Computed values

[r2SCAN+rVV10] Y8Pt3PTe4 in R-3m: Y–Pt nearest-neighbor distance = 2.83 Å, Y–P nearest-neighbor distance = 2.85 Å, Y–Te nearest-neighbor distance = 3.14 Å
[r2SCAN+U] CaCrNpO6 in P-31c: Cr–O nearest-neighbor distance = 1.98 Å, Np–O nearest-neighbor distance = 2.02 Å, Ca–O nearest-neighbor distance = 2.38 Å
[r2SCAN] ZnGa3 in Cmmm: nearest-neighbour Ga–Ga distance = 2.87 Å, nearest-neighbour Zn–Zn distance = 2.87 Å
[r2SCAN] Hf3Pd7 in C2/m: Hf–Pd nearest-neighbor distance = 2.73 Å
[r2SCAN] LiAcOsH6 in P-6m2, No. 187: Os–H nearest-neighbor distance = 1.69 Å, Li–H nearest-neighbor distance = 1.92 Å, Ac–H nearest-neighbor distance = 2.69 Å